{"formula": "O vacancy close to the SiO₂/Al₀.₂₅Ga₀.₇₅N interface for the two polar orientations of Al₀.₂₅Ga₀.₇₅N", "case": "5.9 Å into the amorphous SiO2 from interface 1, the metal face, (0001), of Al0.25Ga0.75N against SiO2, total charge +1, reaction: among the atoms of Si-H-Si, a step that breaks O-Si and Si-H and forms Ga-O and O-H", "xc": "HISS", "remark": "one path at one site in one model; may include a change elsewhere in the stack; not checked against measurements", "reaction energy ΔE_r (E_FS − E_IS) [eV]": 3.27}